According to DFT-r2SCAN, orthorhombic BaRh2O4 [Pmmn] has a pressure coefficient of the band gap dE_g/dP of 13.7 meV/GPa, a calculated band-gap deformation potential dE_g/d ln V of -1.80 eV, a calculated slope of the minimum direct gap vs. ln(V/V_0) of -0.85 eV and a bulk modulus of 131 GPa.

At the DFT-r2SCAN level, tetragonal CuMg14ZnO16 [P4/mmm] shows a pressure coefficient of the band gap dE_g/dP of -7.7 meV/GPa, a calculated band-gap deformation potential dE_g/d ln V of 1.30 eV and a bulk modulus of 168 GPa.

At the DFT-r2SCAN level, monoclinic Mg7Si8O22(O2) [C2/m] shows a pressure coefficient of the band gap dE_g/dP of -2.8 meV/GPa, a calculated band-gap deformation potential dE_g/d ln V of 0.25 eV, a calculated slope of the minimum direct gap vs. ln(V/V_0) of 0.25 eV and a bulk modulus of 89.3 GPa.

According to DFT-r2SCAN, rhombohedral AlCr2VS6 [R3] has a pressure coefficient of the band gap dE_g/dP of -6.1 meV/GPa, a calculated band-gap deformation potential dE_g/d ln V of 0.63 eV, a calculated slope of the minimum direct gap vs. ln(V/V_0) of 0.53 eV, a d ln μ/d ln V of the magnetic moment μ of 0.41 and a bulk modulus of 104 GPa.

According to DFT-r2SCAN, CaZnSbF [P4/nmm] has a pressure coefficient of the band gap dE_g/dP of 23.0 meV/GPa, a calculated band-gap deformation potential dE_g/d ln V of -1.28 eV, a calculated slope of the minimum direct gap vs. ln(V/V_0) of -1.11 eV and a bulk modulus of 55.5 GPa.

At the r2SCAN+U level, monoclinic Na2CuMnF8 [C2/m] shows a pressure coefficient of the band gap dE_g/dP of 10.8 meV/GPa, a calculated band-gap deformation potential dE_g/d ln V of -0.47 eV, a calculated slope of the minimum direct gap vs. ln(V/V_0) of -0.47 eV, a d ln μ/d ln V of the magnetic moment μ of 0.12 and a bulk modulus of 43.2 GPa.

At the r2SCAN+rVV10 level, monoclinic WO(SO4)2 [P21/c] shows a pressure coefficient of the band gap dE_g/dP of 25.0 meV/GPa, a calculated band-gap deformation potential dE_g/d ln V of -0.42 eV, a calculated slope of the minimum direct gap vs. ln(V/V_0) of -0.40 eV and a bulk modulus of 17.0 GPa.

According to r2SCAN+U+rVV10, Tl2VCl3F [Immm] has a pressure coefficient of the band gap dE_g/dP of -15.6 meV/GPa, a calculated band-gap deformation potential dE_g/d ln V of 0.57 eV, a calculated slope of the minimum direct gap vs. ln(V/V_0) of 0.57 eV, a d ln μ/d ln V of the magnetic moment μ of 0.04 and a bulk modulus of 36.7 GPa.